Simulation summary

IrSnTi (Cm) / DFT (r2SCAN) / elastic constant (C46): 0.9 GPa
C9H19NO7 (P1) / r2SCAN+rVV10 / elastic constant (C11): 28.9 GPa / elastic constant (C12): 20.9 GPa / elastic constant (C13): 10.6 GPa / elastic constant (C22): 39.3 GPa / elastic constant (C23): 16.2 GPa / elastic constant (C33): 29.4 GPa
La8P3SeTe4 (R-3m) / r2SCAN+rVV10 / elastic constant (C11): 115 GPa / elastic constant (C12): 34.2 GPa / elastic constant (C13): 52.2 GPa / elastic constant (C33): 101 GPa / elastic constant (C44): 55.4 GPa / elastic constant (C14): -23.4 GPa
ClFNa6O8S2 (Fm-3m) / DFT (r2SCAN) / elastic constant (C11): 86.3 GPa / elastic constant (C12): 27.0 GPa / elastic constant (C44): 30.1 GPa
C16H8Cl2Cu2N4O2 (P-1) / r2SCAN+rVV10 / elastic constant (C45): 2.0 GPa / elastic constant (C46): -7.4 GPa / elastic constant (C56): -0.9 GPa
CoMo5Ta6 (Immm) / DFT (r2SCAN) / elastic constant (C44): 79.5 GPa / elastic constant (C55): 130 GPa / elastic constant (C66): 83.3 GPa
CoRh6V2 (Fmmm) / DFT (r2SCAN) / elastic constant (C11): 337 GPa / elastic constant (C12): 199 GPa / elastic constant (C13): 207 GPa / elastic constant (C22): 372 GPa / elastic constant (C23): 185 GPa / elastic constant (C33): 342 GPa
As3InRh4Sr2 (P-4m2) / DFT (r2SCAN) / elastic constant (C11): 160 GPa / elastic constant (C12): 77.9 GPa / elastic constant (C13): 100 GPa / elastic constant (C33): 176 GPa / elastic constant (C44): 52.0 GPa / elastic constant (C66): 46.6 GPa
Ir2MgSr2 (Immm) / DFT (r2SCAN) / elastic constant (C44): 26.0 GPa / elastic constant (C55): 34.9 GPa / elastic constant (C66): 37.9 GPa
B4BaBi2O10 (P2_1/c) / DFT (r2SCAN) / elastic constant (C44): 31.1 GPa / elastic constant (C55): 34.6 GPa / elastic constant (C66): 70.5 GPa / elastic constant (C15): -0.3 GPa / elastic constant (C25): 0.2 GPa / elastic constant (C35): -1.1 GPa
AlCu2GaLa (I-4m2) / DFT (r2SCAN) / elastic constant (C11): 151 GPa / elastic constant (C12): 42.2 GPa / elastic constant (C13): 77.1 GPa / elastic constant (C33): 124 GPa / elastic constant (C44): 60.2 GPa / elastic constant (C66): 24.5 GPa
Cr8O21 (P-1) / r2SCAN+U / elastic constant (C24): -1.1 GPa / elastic constant (C25): 1.8 GPa / elastic constant (C26): 6.1 GPa / elastic constant (C34): -3.2 GPa / elastic constant (C35): -0.3 GPa / elastic constant (C36): -1.7 GPa
Ag2Ca5In (I4/mcm) / DFT (r2SCAN) / elastic constant (C11): 49.2 GPa / elastic constant (C12): 27.8 GPa / elastic constant (C13): 23.8 GPa / elastic constant (C33): 43.2 GPa / elastic constant (C44): 17.7 GPa / elastic constant (C66): 22.9 GPa
Mg2Ag2Ga3 (C2/m) / DFT (r2SCAN) / elastic constant (C44): 31.5 GPa / elastic constant (C55): 23.9 GPa / elastic constant (C66): 8.8 GPa / elastic constant (C15): 5.0 GPa / elastic constant (C25): -1.4 GPa / elastic constant (C35): 9.5 GPa
UH12C8O6 (P-1) / r2SCAN+rVV10 / elastic constant (C45): -3.1 GPa / elastic constant (C46): -0.4 GPa / elastic constant (C56): -11.0 GPa
Bi2CuY6 (P-62m) / r2SCAN+rVV10 / elastic constant (C11): 108 GPa / elastic constant (C12): 37.7 GPa / elastic constant (C13): 43.3 GPa / elastic constant (C33): 82.8 GPa / elastic constant (C44): 44.1 GPa
Ni9VZn2 (P4/mmm) / DFT (r2SCAN) / elastic constant (C11): 286 GPa / elastic constant (C12): 168 GPa / elastic constant (C13): 171 GPa / elastic constant (C33): 277 GPa / elastic constant (C44): 139 GPa / elastic constant (C66): 141 GPa
anatase-type O2Sn / DFT (r2SCAN) / elastic constant (C11): 322 GPa / elastic constant (C12): 79.3 GPa / elastic constant (C13): 122 GPa / elastic constant (C33): 214 GPa / elastic constant (C44): 40.3 GPa / elastic constant (C66): 42.1 GPa
Ba2BiCu2S5 (C2/m) / DFT (r2SCAN) / elastic constant (C44): 24.0 GPa / elastic constant (C55): 26.9 GPa / elastic constant (C66): 36.2 GPa / elastic constant (C15): -6.4 GPa / elastic constant (C25): -3.5 GPa / elastic constant (C35): -3.8 GPa
Ni2PPd (Cmcm) / DFT (r2SCAN) / elastic constant (C11): 266 GPa / elastic constant (C12): 152 GPa / elastic constant (C13): 182 GPa / elastic constant (C22): 274 GPa / elastic constant (C23): 158 GPa / elastic constant (C33): 295 GPa
F3O2Ru2 (C2/c) / DFT (r2SCAN) / elastic constant (C46): -41.4 GPa
IrNi3Y4 (Pmm2) / DFT (r2SCAN) / elastic constant (C11): 112 GPa / elastic constant (C12): 75.3 GPa / elastic constant (C13): 66.0 GPa / elastic constant (C22): 116 GPa / elastic constant (C23): 83.2 GPa / elastic constant (C33): 116 GPa
CuIrY (Imma) / DFT (r2SCAN) / elastic constant (C44): 73.3 GPa / elastic constant (C55): 68.0 GPa / elastic constant (C66): 33.8 GPa
CPbTi2 (P6_3/mmc) / DFT (r2SCAN) / elastic constant (C11): 257 GPa / elastic constant (C12): 96.9 GPa / elastic constant (C13): 55.4 GPa / elastic constant (C33): 236 GPa / elastic constant (C44): 72.9 GPa
CaCo2La3O8 (Cm) / r2SCAN+U / elastic constant (C44): 74.1 GPa / elastic constant (C55): 75.4 GPa / elastic constant (C66): 74.7 GPa / elastic constant (C15): 3.0 GPa / elastic constant (C25): -1.2 GPa / elastic constant (C35): 4.0 GPa
AlSeY2 (Cmcm) / DFT (r2SCAN) / elastic constant (C44): 36.7 GPa / elastic constant (C55): 77.6 GPa / elastic constant (C66): 39.6 GPa
F3K2O2V (Pnma) / DFT (r2SCAN) / elastic constant (C11): 64.0 GPa / elastic constant (C12): 16.9 GPa / elastic constant (C13): 27.1 GPa / elastic constant (C22): 76.6 GPa / elastic constant (C23): 25.3 GPa / elastic constant (C33): 77.0 GPa
BBaLiO3 (P2_1/c) / DFT (r2SCAN) / elastic constant (C46): 9.0 GPa
AuRhY2 (Amm2) / DFT (r2SCAN) / elastic constant (C11): 129 GPa / elastic constant (C12): 86.7 GPa / elastic constant (C13): 89.3 GPa / elastic constant (C22): 114 GPa / elastic constant (C23): 63.1 GPa / elastic constant (C33): 155 GPa
C3GaTa4 (P6_3/mmc) / DFT (r2SCAN) / elastic constant (C11): 467 GPa / elastic constant (C12): 160 GPa / elastic constant (C13): 162 GPa / elastic constant (C33): 391 GPa / elastic constant (C44): 183 GPa
Ba2Mg6Zn (C2/m) / DFT (r2SCAN) / elastic constant (C11): 44.8 GPa / elastic constant (C12): 17.6 GPa / elastic constant (C13): 19.0 GPa / elastic constant (C22): 33.6 GPa / elastic constant (C23): 21.9 GPa / elastic constant (C33): 40.8 GPa
Ni4Sb4Zr3 (I-42m) / DFT (r2SCAN) / elastic constant (C11): 222 GPa / elastic constant (C12): 67.8 GPa / elastic constant (C13): 66.1 GPa / elastic constant (C33): 213 GPa / elastic constant (C44): 62.5 GPa / elastic constant (C66): 67.8 GPa